Compound & System & Method & Remark & (0/2-) charge transition level below the CBM [eV] & (0/2-) charge transition level above the VBM [eV] \\
\hline
interstitial O in amorphous InGaZnO4 of low density (5.53 g/cm³) & at a site where it rests at charge 0 as a peroxide ion, with O bonded to Zn at 2.06 Å, Ga at 2.28 Å, In at 2.38 Å, and O bonded to Zn at 2.01 Å, In at 2.19 Å & HISS & a learned potential made the glass; not checked against measurements, and a related check on crystals missed; one site in one model & 1.29 & 2.28 \\